Computed values

pristine β-Si3N4(0001), N atom (in C9H24HfN3; bonded to 2 C and Hf, and to Si of the surface; N-C 1.50 to 1.51 Å, N-Hf 2.21 Å, N-surface Si 1.96 Å) of the adsorbed product of the step Hf(NEtMe)4 → Hf(NEtMe)3* + NEtMe*, adsorbed at a surface density of 0.67 × 10¹⁴ per cm²
functional: r²SCAN ΔSCF on r²SCAN+rVV10 geometries
remark: its lab check passed, but had no case like this; the surface is metastable, as it has a lower form; the product may have lower forms
N 1s core-electron binding energy (CEBE) from the adsorbate-free substrate's vacuum level on a scale anchored to one measured line: 405.83 eV
N 1s chemical shift referenced to the substrate's own N 1s line: 3.19 eV
initial-state N 1s chemical shift referenced to the substrate signal: 3.14 eV
relaxation contribution to the N 1s chemical shift with respect to the substrate peak: 0.05 eV

gas-phase dissociative electron attachment e⁻ + Ti(MeCp)Cl3 → TiCl3⁻ + MeCp
functional: ωB97M-V//ωB97X-D3(BJ)
remark: not checked against measurements
0 K thermochemical limit for the reaction: 0.80 eV

TiO2(101) (anatase, clean surface), ordered monolayer of the amine C10H6F17N (R-NH2 → RNH2*, R = 1H,1H,2H,2H-perfluorodecyl), 2.07 molecules per square nanometre, with 2 in the computational cell
functional: rev-vdW-DF2
number of gauche dihedrals in the tail chains: 0 per cell
average number of bonds to the surface: 1 per molecule
average N–Ti bond length (molecule–surface): 2.29 Å

Se–Ru pair (neutral atoms, isolated), lowest-energy state found, with respect to the isolated atoms
functional: scalar-relativistic PBE0
remark: not checked against measurements
interatomic potential at 0.7 Å: 697.7 eV
interatomic potential at 0.8 Å: 430.4 eV
interatomic potential at 0.9 Å: 271.3 eV
interatomic potential at 1 Å: 170.8 eV
interatomic potential at 1.1 Å: 106.4 eV
interatomic potential at 1.2 Å: 65.61 eV

gas-phase ion-pair formation e⁻ + Si(OH)2(OMe)2 → Si(OH)2(OMe)⁺ + OCH3⁻ + e⁻
functional: r²SCAN-D4//ωB97X-D3(BJ)
remark: not checked against measurements
0 K thermochemical limit for the reaction: 10.17 eV

initially bare monoclinic ZrO2(-111), after adsorbing 5.3 HF per nm², reaction HF(g) → HF(surface, split or whole), 1.33 nm² cell
functional: HSE06//r²SCAN+rVV10
remark: not checked against measurements; a rebuilt layer, which a real surface needn't reach
average reaction energy from zero to this coverage: -1.61 eV
mean differential reaction energy over the coverage step from 3.0 per nm² to this coverage: -1.50 eV

gaseous GeH2(AsH3), name: (arsine)dihydridogermanium
functional: ωB97M-V//ωB97X-D3(BJ)
remark: not checked against measurements
vertical ionization energy: 8.30 eV
adiabatic ionization potential: 7.65 eV
EA_ad (rearranged anion structure): 0.65 eV

aqueous cleavage of the Si-O bond of Si(OH)2-O in the ring Si(OH)2O(Si(OH)2O)2 (a cluster model of strained SiO2) by water, associative reaction in pure water with 3 more waters included explicitly, alternative to the lowest route found
functional: ωB97M-V/SMD//B3LYP-D4
remark: this method missed its lab check
Δ‡G at 25 °C (greatest increase from the reactants or any preceding local minimum): 103.2 kJ mol⁻¹

the reaction RhCl* + H* → Rh* + HCl* on Si-terminated MnP-type RhSi(011) (axes b < a < c)
functional: harmonic transition-state theory on r²SCAN+rVV10//rev-vdW-DF2
remark: the same calculation in rev-vdW-DF2 missed its lab check on barriers
200 °C forward rate constant per site at unit coverages, log10(k/s⁻¹): -2.9
300 °C forward rate constant per site at unit coverages, log10(k/s⁻¹): 0.0
400 °C forward rate constant per site at unit coverages, log10(k/s⁻¹): 2.1
log10 of the reverse reaction rate per site in s⁻¹ at unit coverages and 300 °C: 12.2

CaTiO3 crystallized in a perovskite lattice, coherently strained (001) film, biaxial ε∥ = +1%, P1 symmetry, referred to pseudocubic axes with b ≥ a
functional: PBEsol on r²SCAN+rVV10 geometries
remark: not checked against measurements
⟨Z*aa⟩ of O: -3.04 e
average Born dynamical charge of O along b: -3.06 e
mean Born effective charge Z*cc of O: -3.14 e

gas-phase dissociative ionization e⁻ + Si(NH2)(NMe2)2 → Si(NH2)(NMe2)⁺ + NMe2 + 2 e⁻
functional: ωB97M-V//ωB97X-D3(BJ)
remark: not checked against measurements
0 K thermochemical limit for the reaction: 9.68 eV

(Ca, Ge)-codoped w-AlN with Ca on 12.5% and Ge on 12.5% of cation sites, fully relaxed, single Al36Ca6Ge6N48 SQS
functional: DFT (PBEsol)
remark: the same calculation in r2SCAN+rVV10 missed its lab check
ordinary component of the high-frequency dielectric tensor, E ⊥ c: 4.99
high-frequency dielectric constant parallel to the c axis: 5.16

Y3Ge4 [Cmcm], r2SCAN structure, axes a < b < c
functional: LAK + Boltzmann transport with a constant mean free path
remark: the same calculation in r2SCAN missed its lab check
295 K ordinary Hall coeff. (low field, B along a, − for electrons, + for holes): 2.18 ×10⁻¹⁰ m³/C
ordinary RH (B ∥ b, B → 0, 295 K): 11.4 ×10⁻¹⁰ m³/C
RH (ordinary, B → 0, B ∥ c, T = 295 K, negative if electron-like): 6.78 ×10⁻¹⁰ m³/C
ordinary RH at 295 K (low-field limit, directional average, negative if electron-like): 6.80 ×10⁻¹⁰ m³/C

Mn(NH3)4(H2O)2³⁺ (aq), spin quintet, in an octahedral ligand field
functional: B3LYP-D4/C-PCM with no outer waters
max. harmonic vib. freq.: 3820 1/cm

hafnium zirconium oxide HfZrO4 [P21, no. 4], arsenic interstitial, alloy with an ordered atomic arrangement
functional: DD-RSH-CAM
remark: a lower state may be missing; an unsure finite-size correction; this method missed its lab check
trap level Et − Ev (+5/+3): 3.00 eV
trap depth Ec − Et (+5/+3): 3.74 eV

N dangling bond (backed by two Ga and one Al) with added H near the interface of SiO2 on the polar faces of Al0.25Ga0.75N, 1.1 Å deep in Al0.25Ga0.75N, interface 2, N-face (000-1) Al0.25Ga0.75N/SiO2
functional: HISS
remark: one site in one model; a lower structure may be missing; not checked against measurements
E_bind of H (isolated-atom reference, positive = stable against loss of the atom), same charge 0 with and without the atom: 4.99 eV
E_bind(H) (relative to the isolated atom, εF at the VBM of Al0.25Ga0.75N, positive if exothermic): 4.99 eV
energy gain on capture of a neutral H atom from vacuum (Fermi level at the centre of the Al0.25Ga0.75N gap, positive if exothermic): 4.90 eV
BE w.r.t. free H atom (positive = bound, EF at Al0.25Ga0.75N CB edge): 2.60 eV

N dangling bond bonded to two Si and one Ga, close to the interface of Si3N4 on polar GaN faces, 1.3 Å into the amorphous Si3N4 from interface 1, the Ga face, (0001), of GaN against Si3N4, total charge 0, reaction: N-H + H′2 → N-H′ + HH′
functional: r2SCAN meta-GGA
remark: one path at one site in one model; an end point may not be fully relaxed; more than one step, with one saddle converged; not checked against measurements
ΔE‡ (forward): 1.16 eV

the aqueous cleavage of the Ge-Si bond of GeH-Si at a corner of a ten-atom cage cut from silicon and capped with H, as on a (111) face, with Si elsewhere (a cluster model of SiGe) by water, 3 further explicit waters, in pure water, an alternative to the lowest path found, direct path with no adduct
functional: LC-ωPBE-D3(BJ)/SMD//B3LYP-D4
remark: this method missed its lab check; ωB97M-V's barriers for Ge and SiGe are far above those from measured etch rates
Δ‡G at 25 °C (greatest increase from the reactants or any preceding local minimum): 215.4 kJ mol⁻¹

aqueous conversion of [TeO(OH)2(H2O)] (seesaw, singlet) to [Te(OH)4] (seesaw, singlet), atom balance closed with H2O(liq)
functional: r²SCAN-D4/SMD//B3LYP-D4 with no outer waters
remark: not checked against measurements
standard-state Gibbs free energy change (25 °C): -2.0 kJ mol⁻¹

clean Ru(0001), reaction TiCl3* → TiCl2* + Cl* (further dissociation; following TiCl4 → TiCl3* + Cl*; the grafted Ti is bonded to three Ru of the surface), 1.01 nm² surface cell
functional: r²SCAN+rVV10
remark: the saddle covers only a later part of the step
ZPVE correction to the barrier height, referenced to the path's starting point: -0.01 eV

PtGe [Pnma], slip by [010] on (101), between atomic planes 1.60 Å apart, axes b < a < c
functional: PBEsol on r²SCAN geometries
remark: not checked against measurements
unstable stacking-fault energy, relaxed only along the normal: 781 mJ/m²

aqueous [Cu(C3H4N2)2(H2O)3]²⁺ ion, square pyramidal, doublet, ligand bound by 2 ring N, protonated at ring N ×2; ligand, in any protonation state: imidazole
functional: B3LYP-D4/C-PCM with 12 explicit outer waters
⟨r(Cu–N_ring)⟩: 1.987 Å
average Cu–Ow bond distance: 2.116 Å
number of H-bonds donated to outer-shell waters: 6
number of solute–outer water hydrogen bonds with the solute as acceptor: 2

gas-phase dissociation AlMe(NiPr2)⁻ → Al(NiPr2) + CH3⁻
functional: ωB97M-V//ωB97X-D3(BJ)
remark: not checked against measurements
energy change on dissociation at 0 K: 2.52 eV

CH3NC adsorbed on CoAl(110) exposing both Al and Co atoms
functional: RPBE//rev-vdW-DF2
remark: the same calculation in rev-vdW-DF2 missed its lab check
E_form (ref. CH4(g), NH3(g), H2(g)): 2.86 eV